First-principles data

Within DFT (PBEsol), RuNb3O8 (ruthenium niobium oxide) [R-3, no. 148] is found to have a formation enthalpy of -2.19 eV atom⁻¹.

Sc5AlN6 [P-6m2] was studied in PET-OMAD-S (machine-learned potential), where its formation enthalpy equals -1.82 eV atom⁻¹.

Ni2Co2GeSi3 [Pm, no. 6] was studied in DFT (PBE) (remark: doubtful: it includes the strain energy of another functional's geometry), where its formation enthalpy equals -0.44 eV atom⁻¹.

LuB6 (lutetium hexaboride) [Pm-3m, no. 221] was studied in SevenNet-l3i5 (machine-learned potential), where its formation enthalpy equals -0.32 eV atom⁻¹.